Computed values

Ba2BiCoO5 [P21/c] was studied in r²SCAN+U, where its ρ equals 6.80 g/cm³ and its energy relative to competing phases equals 24 meV/atom.

Experimentally, CsH (Fm-3m) has a density of 3.42 g/cm³ (rock salt, direct determination) and a cohesive energy of 82 kcal/mol. rock-salt cesium hydride [Fm-3m] was studied in r²SCAN+rVV10, where its ρ equals 3.58 g/cm³, its energy relative to competing phases equals 6 meV/atom and its cohesive energy per atom equals 1.85 eV per atom.

MgZrSnO4 [P21/c] was studied in r²SCAN+rVV10, where its ρ equals 5.11 g/cm³, its energy relative to competing phases equals 105 meV/atom and its cohesive energy per atom equals 6.05 eV per atom.

Within r²SCAN+rVV10, In2UO6 [Pbcn] is found to have a ρ of 7.90 g/cm³ and a cohesive energy per atom of 5.65 eV per atom.

Within DFT (r2SCAN), ZrCu3 [Cmcm] (no spin) is found to have a ρ of 8.09 g/cm³, a cohesive energy per atom of 4.44 eV per atom and a density of states at the Fermi energy of 0.58 per eV per atom.

Mn2IrAl [F-43m] was studied in DFT (r2SCAN), where its ρ equals 9.87 g/cm³, its energy relative to competing phases equals 18 meV/atom, its cohesive energy per atom equals 4.83 eV per atom and its density of states at the Fermi energy equals 0.57 per eV per atom.

NiAuO2(NO3) [P63/m] was studied in r²SCAN+rVV10, where its ρ equals 5.67 g/cm³, its energy relative to competing phases equals 148 meV/atom and its cohesive energy per atom equals 3.86 eV per atom.

Within DFT (r2SCAN), cuprous fluoride [I4/mmm] is found to have a ρ of 5.02 g/cm³ and a cohesive energy per atom of 3.47 eV per atom.

Within r²SCAN+U, WBO4 [Amm2] is found to have a ρ of 7.39 g/cm³ and an energy relative to competing phases of 131 meV/atom.

Within r²SCAN+rVV10, Au2SbI [P-3m1] is found to have a ρ of 8.54 g/cm³, an energy relative to competing phases of 365 meV/atom, a cohesive energy per atom of 2.74 eV per atom and a density of states at the Fermi energy of 0.74 per eV per atom.

Pt3RhO5 [Pm] was studied in DFT (r2SCAN), where its ρ equals 11.44 g/cm³, its energy relative to competing phases equals 65 meV/atom, its cohesive energy per atom equals 4.67 eV per atom and its density of states at the Fermi energy equals 0.35 per eV per atom.

Within DFT (r2SCAN), ordered Rb1.5K1.5P [P3m1] is found to have a ρ of 2.41 g/cm³, an energy relative to competing phases of 2 meV/atom and a cohesive energy per atom of 1.77 eV per atom.

In experiments on SiO2 (amorphous, fused quartz glass), the density is 2.2 g/cm³ (293 K). In experiments on SiO2 (phase not stated), the cohesive energy is 6.43 eV per atom (heats of formation). silicon dioxide [Pn-3m] was studied in DFT (r2SCAN), where its ρ equals 3.71 g/cm³, its energy relative to competing phases equals 338 meV/atom and its cohesive energy per atom equals 6.13 eV per atom.

Within DFT (r2SCAN), WNF [P-3] is found to have a ρ of 10.11 g/cm³, an energy relative to competing phases of 39 meV/atom, a cohesive energy per atom of 5.95 eV per atom and a density of states at the Fermi energy of 0.07 per eV per atom.

Within DFT (r2SCAN), GeRuO4 [P-421m] is found to have a ρ of 6.63 g/cm³, an energy relative to competing phases of 5 meV/atom, a cohesive energy per atom of 5.09 eV per atom and a density of states at the Fermi energy of 0.18 per eV per atom.

Mn5PtAs2 [Amm2] was studied in r²SCAN+rVV10, where its ρ equals 8.25 g/cm³, its energy relative to competing phases equals 40 meV/atom, its cohesive energy per atom equals 4.13 eV per atom and its density of states at the Fermi energy equals 0.37 per eV per atom.